First-principles data

| compound | symmetry | case | theory | EA [eV] |
|---|---|---|---|---|
| LiCuS | P63/mmc | (11-20) surface, 3.9 Å film | revPBE+D3(BJ) | 1.59 |